Simulation summary

Compound & Space group & System & Method & Remark & Result & measured \\
\hline
MgSc2O & R-3m & - & DFT-r2SCAN & - & elastic constant C13 36.98 GPa; elastic constant C33 155.0 GPa; elastic constant C44 32.32 GPa; Poisson's ratio (Hill average) 0.275; longitudinal speed of sound in a polycrystal 6.649 km/s; transverse speed of sound in a polycrystal 3.704 km/s & - \\
LaPt2Ni & P4/mmm & - & DFT-r2SCAN & - & elastic constant C13 115.9 GPa; elastic constant C33 220.4 GPa; elastic constant C44 52.17 GPa; Poisson's ratio (Hill average) 0.340; longitudinal speed of sound in a polycrystal 3.900 km/s; transverse speed of sound in a polycrystal 1.921 km/s & - \\
Ti4VSn3 & I4/mmm & - & DFT-PBEsol & - & elastic constant C13 90.01 GPa; elastic constant C33 165.7 GPa; elastic constant C44 69.88 GPa; largest spin moment on one atom 0.402 μB; Poisson's ratio (Hill average) 0.347 & - \\
Fe2PtMnNi4 & P4/mmm & - & DFT (LDA) & - & elastic constant C13 163.1 GPa; elastic constant C33 333.0 GPa; elastic constant C44 145.5 GPa; largest spin moment on one atom 2.731 μB; magnetocrystalline anisotropy (positive for an easy axis) -0.345 meV/atom; magnetocrystalline anisotropy per volume (positive for an easy axis) -5.047 MJ/m³ & - \\
MnAu5Sb & P4/mmm & - & DFT-r2SCAN & - & elastic constant C13 100.5 GPa; elastic constant C33 137.1 GPa; elastic constant C44 28.19 GPa; largest spin moment on one atom 4.480 μB; orbital moment of the most magnetic element -0.008 μB; Poisson's ratio (Hill average) 0.404 & - \\
TaHg3 & P-6m2 & on the lattice of TaAu3 & DFT-PBEsol & - & elastic constant C13 186.2 GPa; elastic constant C33 351.8 GPa; elastic constant C44 65.21 GPa; Poisson's ratio (Hill average) 0.388; longitudinal speed of sound in a polycrystal 4.090 km/s; transverse speed of sound in a polycrystal 1.747 km/s & - \\
LaCo2Zn2 & I4/mmm & on the lattice of LaPt2Zn2 & DFT-PBEsol & - & elastic constant C13 22.24 GPa; elastic constant C33 54.57 GPa; elastic constant C44 24.72 GPa; largest spin moment on one atom 0.948 μB; Poisson's ratio (Hill average) 0.244; longitudinal speed of sound in a polycrystal 2.971 km/s & - \\
Ca2Al2Se5 & P-3m1 & - & rev-vdW-DF2 & - & elastic constant C13 17.71 GPa; elastic constant C33 50.56 GPa; elastic constant C44 13.63 GPa; Poisson's ratio (Hill average) 0.280 & - \\
Y2NiZn & P4/mmm & - & DFT-HSE06 & - & elastic constant C13 49.18 GPa; elastic constant C33 110.4 GPa; elastic constant C44 28.29 GPa; Poisson's ratio (Hill average) 0.303; longitudinal speed of sound in a polycrystal 4.412 km/s; transverse speed of sound in a polycrystal 2.345 km/s & - \\
Sr2CdZnO2Te2 & P3m1 & - & DFT-PBEsol & - & elastic constant C13 29.64 GPa; elastic constant C33 68.15 GPa; elastic constant C44 22.15 GPa; Poisson's ratio (Hill average) 0.296; longitudinal speed of sound in a polycrystal 3.814 km/s; transverse speed of sound in a polycrystal 2.053 km/s & - \\
InMnGe & P4/nmm & - & DFT-PBEsol & - & elastic constant C13 50.15 GPa; elastic constant C33 203.7 GPa; elastic constant C44 52.46 GPa; largest spin moment on one atom 2.247 μB; Poisson's ratio (Hill average) 0.269; longitudinal speed of sound in a polycrystal 4.470 km/s & - \\
Lu6TeO12 & R-3 & on the lattice of Bi6TeO12 & DFT-PBEsol & - & elastic constant C13 47.68 GPa; elastic constant C33 159.0 GPa; elastic constant C44 64.50 GPa; Poisson's ratio (Hill average) 0.213; longitudinal speed of sound in a polycrystal 3.980 km/s; transverse speed of sound in a polycrystal 2.404 km/s & - \\
Cs2LuScS4 & R-3m & - & DFT-r2SCAN & - & elastic constant C13 25.43 GPa; elastic constant C33 104.5 GPa; elastic constant C44 28.28 GPa; Poisson's ratio (Hill average) 0.242; longitudinal speed of sound in a polycrystal 4.341 km/s; transverse speed of sound in a polycrystal 2.533 km/s & - \\
Yb2O2S & P-3m1 & at 3 GPa & DFT-r2SCAN & - & elastic constant C13 97.32 GPa; elastic constant C33 251.8 GPa; elastic constant C44 98.27 GPa; Poisson's ratio (Hill average) 0.273; longitudinal speed of sound in a polycrystal 5.398 km/s; transverse speed of sound in a polycrystal 3.018 km/s & - \\
ZnSc2O & R-3m & - & DFT-HSE06 & - & elastic constant C13 63.57 GPa; elastic constant C33 181.4 GPa; elastic constant C44 81.25 GPa; Poisson's ratio (Hill average) 0.227; longitudinal speed of sound in a polycrystal 6.602 km/s; transverse speed of sound in a polycrystal 3.923 km/s & - \\
SrMnAs & P4/nmm & at 4.5 GPa & DFT-HSE06 & doubtful: it relaxed to a cell whose proportions differ from the given one's by over 8% & elastic constant C13 33.75 GPa; elastic constant C33 89.67 GPa; elastic constant C44 35.95 GPa; largest spin moment on one atom 4.245 μB; Poisson's ratio (Hill average) 0.226; longitudinal speed of sound in a polycrystal 4.653 km/s & - \\
Ca3PClBr2 & P4/mmm & - & DFT-PBEsol & - & elastic constant C13 12.30 GPa; elastic constant C33 94.77 GPa; elastic constant C44 18.74 GPa; Poisson's ratio (Hill average) 0.235; longitudinal speed of sound in a polycrystal 5.040 km/s; transverse speed of sound in a polycrystal 2.967 km/s & - \\
Sr2OPo & P4/nmm & - & BEEF-vdW & - & elastic constant C13 12.13 GPa; elastic constant C33 68.35 GPa; elastic constant C44 14.07 GPa; Poisson's ratio (Hill average) 0.295 & - \\
Sr2PbO4 & I4/mmm & - & vdW-DF-C09 & - & elastic constant C13 63.39 GPa; elastic constant C33 213.0 GPa; elastic constant C44 47.74 GPa; Poisson's ratio (Hill average) 0.273; longitudinal speed of sound in a polycrystal 5.199 km/s; transverse speed of sound in a polycrystal 2.904 km/s & - \\
Sc2Co3In & P6_3/mmc & - & DFT-r2SCAN & - & elastic constant C13 77.67 GPa; elastic constant C33 153.8 GPa; elastic constant C44 12.62 GPa; largest spin moment on one atom 1.776 μB; Poisson's ratio (Hill average) 0.368; longitudinal speed of sound in a polycrystal 4.851 km/s & - \\
TiFePt2 & I4/mmm & - & DFT-HSE06 & - & elastic constant C13 147.3 GPa; elastic constant C33 368.0 GPa; elastic constant C44 120.0 GPa; largest spin moment on one atom 3.399 μB; Poisson's ratio (Hill average) 0.287; longitudinal speed of sound in a polycrystal 5.014 km/s & - \\
ordered NbW0.5Mo0.5 & P4/mmm & - & DFT-PBEsol & - & elastic constant C13 159.8 GPa; elastic constant C33 405.3 GPa; elastic constant C44 66.77 GPa; Poisson's ratio (Hill average) 0.340; longitudinal speed of sound in a polycrystal 5.517 km/s; transverse speed of sound in a polycrystal 2.717 km/s & - \\
WCo4Al3 & I4/mmm & - & DFT-PBEsol & - & elastic constant C13 155.5 GPa; elastic constant C33 315.6 GPa; elastic constant C44 137.0 GPa; largest spin moment on one atom 0.750 μB; Poisson's ratio (Hill average) 0.279; longitudinal speed of sound in a polycrystal 6.355 km/s & - \\
La2S2HF & P-6m2 & on the lattice of La2Se2HF & DFT-r2SCAN & - & elastic constant C13 21.03 GPa; elastic constant C33 103.0 GPa; elastic constant C44 33.35 GPa; Poisson's ratio (Hill average) 0.252; longitudinal speed of sound in a polycrystal 4.806 km/s; transverse speed of sound in a polycrystal 2.766 km/s & - \\
aluminum monoxide & P4_12_12 & - & DFT-r2SCAN & - & elastic constant C13 81.60 GPa; elastic constant C33 223.1 GPa; elastic constant C44 51.44 GPa; Poisson's ratio (Hill average) 0.324 & - \\
Li5PSe & P4/mmm & - & DFT (LDA) & - & elastic constant C13 27.90 GPa; elastic constant C33 72.66 GPa; elastic constant C44 51.13 GPa; Poisson's ratio (Hill average) 0.169; longitudinal speed of sound in a polycrystal 6.260 km/s; transverse speed of sound in a polycrystal 3.950 km/s & - \\
MoAu5 & P-62m & - & DFT-r2SCAN & - & elastic constant C13 117.2 GPa; elastic constant C33 243.4 GPa; elastic constant C44 29.83 GPa; largest spin moment on one atom 1.078 μB; Poisson's ratio (Hill average) 0.380; longitudinal speed of sound in a polycrystal 3.592 km/s & - \\
cadmium metaborate & I4/m & - & DFT-PBEsol & - & elastic constant C13 -3.38 GPa; elastic constant C33 381.2 GPa; elastic constant C44 23.94 GPa; Poisson's ratio (Hill average) 0.172; longitudinal speed of sound in a polycrystal 4.885 km/s; transverse speed of sound in a polycrystal 3.075 km/s & - \\
SrHOBr & P6_3mc & - & DFT-PBEsol & - & elastic constant C13 20.40 GPa; elastic constant C33 62.77 GPa; elastic constant C44 9.90 GPa; Poisson's ratio (Hill average) 0.326; longitudinal speed of sound in a polycrystal 3.803 km/s; transverse speed of sound in a polycrystal 1.933 km/s & - \\
CoCu4Ag4 & I4/mmm & - & DFT-PBEsol & not the ground state & elastic constant C13 131.4 GPa; elastic constant C33 154.2 GPa; elastic constant C44 76.34 GPa; largest spin moment on one atom 1.532 μB; Poisson's ratio (Hill average) 0.372; longitudinal speed of sound in a polycrystal 4.392 km/s & - \\
bct tin & I4/mmm & - & DFT-PBEsol & - & elastic constant C13 53.10 GPa; elastic constant C33 77.43 GPa; elastic constant C44 14.08 GPa; Poisson's ratio (Hill average) 0.391; longitudinal speed of sound in a polycrystal 3.129 km/s; transverse speed of sound in a polycrystal 1.323 km/s & Sn (I41/amd): transverse speed of sound = 1.67 km/s (298 K); Sn (tetragonal, I41/amd): Poisson's ratio = 0.33 (298 K); Sn (white, I41/amd): longitudinal speed of sound = 3.3 km/s (298 K) \\
Mg2SnSiN4 & I-4 & - & PBEsol+D3 & - & elastic constant C13 129.2 GPa; elastic constant C33 160.8 GPa; elastic constant C44 119.6 GPa; Poisson's ratio (Hill average) 0.295; longitudinal speed of sound in a polycrystal 7.481 km/s; transverse speed of sound in a polycrystal 4.030 km/s & - \\